{"compound": "ScH2(BH4)", "space_group": "Pban", "method": "PBE", "ρ_calc [g/cc]": 1.76, "ΔE vs. competing phases [meV/atom]": 5, "cohesive energy of the solid [eV per atom]": 3.28, "electronic DOS g(EF) [per eV per atom]": 0.04}
{"compound": "scandium nickel platinum phosphide Sc2NiPtP2", "space_group": "Pmn21", "method": "r2SCAN", "ρ_calc [g/cc]": 7.57, "ΔE vs. competing phases [meV/atom]": 15, "cohesive energy of the solid [eV per atom]": 5.50, "electronic DOS g(EF) [per eV per atom]": 0.032}